Calculated properties

amorphous In-Ga-Zn oxide (In:Ga:Zn = 1:3:6), O atom (bonded to 1 In, 1 Ga and 2 Zn; 3.36 Å from the defect) at interstitial H (charge -1; as a hydroxyl; nearest metals Zn at 2.3 Å, Zn at 2.4 Å, Ga at 2.6 Å, Zn at 2.6 Å and In at 3.0 Å) by DFT (r2SCAN) (remark: not checked against measurements; a learned potential made the glass; metals trap two of the electrons, and in HSE06 such forms are almost never as stable as charge +1; includes a lasting rearrangement of the glass; without the cell's charged background, about 0.2 eV higher per unit of positive charge; with the core hole its sign may differ) => initial-state O 1s core-level binding energy shift relative to the O average in the defect-free film -0.42 eV, initial-state chemical shift of the O 1s XPS binding energy from the same atom's defect-free value -0.57 eV
amorphous multicomponent oxide with In, Ga and Zn cations in a mole ratio of 2:3:1, O atom (bonded to 2 In and 2 Ga; 2.66 Å from the defect) at an O vacancy (charge 0; the missing O was bonded to 1 In and 2 Ga; nearest metals In at 1.3 Å, Ga at 1.8 Å, Ga at 2.4 Å, In at 3.3 Å and Zn at 3.5 Å) by DFT (r2SCAN) (remark: not checked against measurements; a learned potential made the glass; with the core hole its sign may differ) => initial-state O 1s core-level binding energy shift relative to the O average in the defect-free film 0.32 eV, initial-state chemical shift of the O 1s XPS binding energy from the same atom's defect-free value 0.36 eV
amorphous In-Zn-O with In:Zn = 2:1, O atom (bonded to 3 In and 1 Zn; 2.66 Å from the defect) at an O vacancy holding one H (charge +1; as H on metal; the missing O was bonded to 4 In; nearest metals In at 1.9 Å, In at 2.1 Å, In at 2.4 Å, In at 2.6 Å and In at 3.3 Å) by DFT (r2SCAN) (remark: not checked against measurements; a learned potential made the glass; without the cell's charged background, about 0.2 eV higher per unit of positive charge; with the core hole its sign may differ) => initial-state O 1s core-level binding energy shift relative to the O average in the defect-free film -0.12 eV, initial-state chemical shift of the O 1s XPS binding energy from the same atom's defect-free value 0.03 eV
amorphous Ga-Zn oxide (Ga:Zn = 1:5), O atom (bonded to 1 Ga and 2 Zn; 2.86 Å from the defect) at an O vacancy holding two H (charge +2; as one H on metal and a hydroxyl; the missing O was bonded to 4 Zn; nearest metals Zn at 1.9 Å, Zn at 1.9 Å, Zn at 2.3 Å, Zn at 2.9 Å and Zn at 3.1 Å) by DFT (r2SCAN) (remark: not checked against measurements; a learned potential made the glass; without the cell's charged background, about 0.2 eV higher per unit of positive charge; with the core hole its sign may differ) => initial-state O 1s core-level binding energy shift relative to the O average in the defect-free film -0.04 eV, initial-state chemical shift of the O 1s XPS binding energy from the same atom's defect-free value 0.21 eV
amorphous Ga-Zn-O with Ga:Zn = 5:1, O atom (bonded to 2 Ga and 1 Zn; 3.70 Å from the defect) at interstitial H (charge +1; as a hydroxyl; nearest metals Ga at 2.4 Å, Ga at 2.4 Å, Ga at 2.6 Å, Zn at 2.7 Å and Zn at 3.1 Å) by DFT (r2SCAN) (remark: not checked against measurements; a learned potential made the glass; without the cell's charged background, about 0.2 eV higher per unit of positive charge; with the core hole its sign may differ) => initial-state O 1s core-level binding energy shift relative to the O average in the defect-free film -0.15 eV, initial-state chemical shift of the O 1s XPS binding energy from the same atom's defect-free value -0.19 eV
amorphous In-Ga-O with In:Ga = 2:1, O atom (bonded to 3 In; 3.03 Å from the defect) at an O vacancy (charge 0; the missing O was bonded to 2 In and 1 Ga; nearest metals In at 1.9 Å, In at 2.1 Å, Ga at 2.2 Å, In at 3.6 Å and In at 3.6 Å) by DFT (r2SCAN) (remark: not checked against measurements; a learned potential made the glass; it may ionize in a larger cell; with the core hole its sign may differ) => initial-state O 1s core-level binding energy shift relative to the O average in the defect-free film -0.03 eV, initial-state chemical shift of the O 1s XPS binding energy from the same atom's defect-free value 0.06 eV
amorphous multicomponent oxide with In, Ga and Zn cations in a mole ratio of 3:2:1, O atom (bonded to 4 In; 2.73 Å from the defect) at an O vacancy (charge +2; the missing O was bonded to 4 In; nearest metals In at 2.2 Å, In at 2.4 Å, In at 2.5 Å, In at 2.5 Å and In at 3.0 Å) by DFT (r2SCAN) (remark: not checked against measurements; a learned potential made the glass; without the cell's charged background, about 0.2 eV higher per unit of positive charge; with the core hole its sign may differ) => initial-state O 1s core-level binding energy shift relative to the O average in the defect-free film 0.28 eV, initial-state chemical shift of the O 1s XPS binding energy from the same atom's defect-free value 0.26 eV
amorphous Ga₂O₃, O atom (bonded to 3 Ga; 3.46 Å from the defect) (the lower in shift of 2 such) at an O vacancy (charge +2; the missing O was bonded to 3 Ga; nearest metals Ga at 1.6 Å, Ga at 2.0 Å, Ga at 2.1 Å, Ga at 3.6 Å and Ga at 3.6 Å) by DFT (r2SCAN) (remark: not checked against measurements; a learned potential made the glass; includes a lasting rearrangement of the glass; without the cell's charged background, about 0.2 eV higher per unit of positive charge; with the core hole its sign may differ) => initial-state O 1s core-level binding energy shift relative to the O average in the defect-free film 0.36 eV, initial-state chemical shift of the O 1s XPS binding energy from the same atom's defect-free value -0.14 eV
amorphous In2O3, O atom (bonded to 4 In; 3.99 Å from the defect) at interstitial H (charge -1; as a hydroxyl; nearest metals In at 2.6 Å, In at 2.7 Å, In at 2.8 Å, In at 2.8 Å and In at 2.9 Å) by DFT (r2SCAN) (remark: not checked against measurements; a learned potential made the glass; metals trap two of the electrons, and in HSE06 such forms are almost never as stable as charge +1; includes a lasting rearrangement of the glass; without the cell's charged background, about 0.2 eV higher per unit of positive charge; with the core hole its sign may differ) => initial-state O 1s core-level binding energy shift relative to the O average in the defect-free film 0.42 eV, initial-state chemical shift of the O 1s XPS binding energy from the same atom's defect-free value -0.01 eV
amorphous multicomponent oxide with In, Ga and Zn cations in a mole ratio of 2:1:1, O atom (bonded to 3 In and 1 Zn; 2.73 Å from the defect) at an O vacancy holding one H (charge +1; as H on metal; the missing O was bonded to 1 In and 2 Ga; nearest metals Ga at 1.7 Å, Ga at 2.2 Å, In at 2.3 Å, In at 3.0 Å and Zn at 3.4 Å) by DFT (r2SCAN) (remark: not checked against measurements; a learned potential made the glass; without the cell's charged background, about 0.2 eV higher per unit of positive charge; with the core hole its sign may differ) => initial-state O 1s core-level binding energy shift relative to the O average in the defect-free film -0.32 eV, initial-state chemical shift of the O 1s XPS binding energy from the same atom's defect-free value 0.01 eV
amorphous In-Ga-Zn oxide (In:Ga:Zn = 1:2:1), O atom (bonded to 1 In, 1 Ga and 1 Zn; 3.31 Å from the defect) at interstitial H (charge -1; as a hydroxyl; nearest metals Ga at 2.3 Å, Ga at 2.4 Å, In at 2.5 Å, Ga at 2.6 Å and In at 2.9 Å) by DFT (r2SCAN) (remark: not checked against measurements; a learned potential made the glass; metals trap two of the electrons, and in HSE06 such forms are almost never as stable as charge +1; includes a lasting rearrangement of the glass; without the cell's charged background, about 0.2 eV higher per unit of positive charge; with the core hole its sign may differ) => initial-state O 1s core-level binding energy shift relative to the O average in the defect-free film -0.72 eV, initial-state chemical shift of the O 1s XPS binding energy from the same atom's defect-free value -0.36 eV
amorphous In-Ga-Zn oxide (In:Ga:Zn = 3:1:1), O atom (bonded to 3 In and 1 Ga; 2.87 Å from the defect) at an O vacancy (charge +2; the missing O was bonded to 3 In; nearest metals In at 2.2 Å, In at 2.5 Å, In at 3.1 Å, Ga at 3.5 Å and In at 3.5 Å) by DFT (r2SCAN) (remark: not checked against measurements; a learned potential made the glass; without the cell's charged background, about 0.2 eV higher per unit of positive charge; with the core hole its sign may differ) => initial-state O 1s core-level binding energy shift relative to the O average in the defect-free film 0.68 eV, initial-state chemical shift of the O 1s XPS binding energy from the same atom's defect-free value 0.43 eV
a-InGaZnO₄ (cooling rate 3 K/ps), O atom (of a hydroxyl; neighbours Ga at 1.95 Å (which has 5 O), In at 2.12 Å (6 O); H at 0.982 Å; 0.98 Å from the defect) at interstitial H (charge +1; as a hydroxyl; nearest metals Ga at 2.3 Å, Ga at 2.6 Å, In at 2.8 Å, Zn at 2.9 Å and In at 3.0 Å) by DFT (r2SCAN) (remark: not checked against measurements; a learned potential made the glass; includes a lasting rearrangement of the glass; without the cell's charged background, about 0.2 eV higher per unit of positive charge; with the core hole its sign may differ) => initial-state O 1s core-level binding energy shift relative to the O average in the defect-free film 0.11 eV, initial-state chemical shift of the O 1s XPS binding energy from the same atom's defect-free value 0.75 eV
amorphous In-Ga-O with In:Ga = 1:2, O atom (bonded to 1 In and 2 Ga; 3.11 Å from the defect) at an O vacancy (charge 0; the missing O was bonded to 1 In and 2 Ga; nearest metals In at 1.7 Å, Ga at 1.8 Å, Ga at 2.8 Å, Ga at 3.1 Å and In at 3.3 Å) by DFT (r2SCAN) (remark: not checked against measurements; a learned potential made the glass; includes a lasting rearrangement of the glass; with the core hole its sign may differ) => initial-state O 1s core-level binding energy shift relative to the O average in the defect-free film 0.18 eV, initial-state chemical shift of the O 1s XPS binding energy from the same atom's defect-free value -0.08 eV
amorphous In-Zn-O with In:Zn = 1:5, O atom (bonded to 1 In and 3 Zn; 2.84 Å from the defect) at interstitial H (charge -1; as a hydroxyl; nearest metals Zn at 2.3 Å, Zn at 2.3 Å, Zn at 2.6 Å, In at 2.6 Å and In at 2.6 Å) by DFT (r2SCAN) (remark: not checked against measurements; a learned potential made the glass; metals trap two of the electrons, and in HSE06 such forms are almost never as stable as charge +1; without the cell's charged background, about 0.2 eV higher per unit of positive charge; with the core hole its sign may differ) => initial-state O 1s core-level binding energy shift relative to the O average in the defect-free film 0.29 eV, initial-state chemical shift of the O 1s XPS binding energy from the same atom's defect-free value 0.28 eV
amorphous Ga-Zn oxide (Ga:Zn = 1:1), O atom (bonded to 3 Ga and 1 Zn; 2.91 Å from the defect) at an O vacancy (charge 0; the missing O was bonded to 1 Ga and 3 Zn; nearest metals Zn at 1.6 Å, Zn at 1.6 Å, Zn at 1.9 Å, Ga at 2.2 Å and Ga at 3.2 Å) by DFT (r2SCAN) (remark: not checked against measurements; a learned potential made the glass; with the core hole its sign may differ) => initial-state O 1s core-level binding energy shift relative to the O average in the defect-free film -0.03 eV, initial-state chemical shift of the O 1s XPS binding energy from the same atom's defect-free value 0.12 eV